{"formula": "Ca3RhPd", "sg": "Fmmm, #69", "xc": "r2SCAN", "mean Bader basin volume (Ca) [Å³]": 15.5, "mean Bader basin volume (Rh) [Å³]": 36.1, "mean Bader basin volume (Pd) [Å³]": 38.0}